DFT results

| Crystal | System | Theory | Bader charge of the Ce atom in charge state 0 [e] |
|---|---|---|---|
| zinc-blende Ge0.5Si0.5 | Ce_Si center | r²SCAN | 1.41 |